First-principles data

[r2SCAN] N_O in a-InGaZnO4, oxygen position formerly bound to one zinc (1.91 Å) and three indium atoms (2.16, 2.16, 2.29 Å) (remark: a learned potential made the glass; not checked against measurements, and a related check on crystals missed; a single hole may be bound too weakly; one site in one model): transition level below conduction band (+1/0) = 1.26 eV, transition level below conduction band (0/-1) = 0.72 eV, transition level above valence band (+1/0) = 0.13 eV, transition level above valence band (0/-1) = 0.67 eV
[HSE06] H interstitial in amorphous In-Ga-Zn-O (In:Ga:Zn = 4:1:1), number of atoms: 174, sample index: 4 (remark: a learned potential made the glass; not checked against measurements; the RPA puts such levels lower in energy; the trap may ionise in a larger cell): transition level below conduction band (+1/-1, between each charge's most stable site) = -0.89 eV
[r²SCAN+rVV10] Pt on N's site in free-standing monolayer h-BN (remark: the conduction band edge is a weakly bound state; such values missed their lab check): transition level below conduction band (+1/0) = 3.71 eV, transition level below conduction band (0/-1) = 0.65 eV
[HISS] an O vacancy holding one H in amorphous Ga-Zn oxide (Ga:Zn = 2:1), mean over sites (remark: a learned potential made the glass; not checked against measurements; some of its traps are shallow in r2SCAN, and may ionise in a larger cell): transition level below conduction band (+1/-1) = 0.07 eV, transition level below conduction band (+1/-1, after any downhill hop at each charge) = 0.04 eV